Simulation summary

TASK gives a near-interfacial Si atom occupying one C site in a stack of SiO2 on the polar planes of 4H-SiC (5.8 Å from interface 2 toward the 4H-SiC bulk, C face (000-1) of 4H-SiC in contact with SiO2, Si-coordinated site, CN = 4) (remark: one site in one model; one charge is only metastable; the same calculation in HSE06 missed its lab check) a Fermi level above the 4H-SiC VBM at which charge states +2 and +1 have equal formation energy of -0.36 eV.